Computed values

Hf₂RhAu₃ (P4mm, #99), neutral Rh on the Au site (RhAu) (next to 5 Au and 5 Hf), cell size N_atoms = 24 | r²SCAN | near-Fermi-level density of states (DOS, window half-width ≈ 0.4 eV) 0.359 states/eV per atom
CoRu₈ (C2/m, #12) | r²SCAN | near-Fermi-level density of states (DOS, window half-width ≈ 0.4 eV) 1.089 states/eV per atom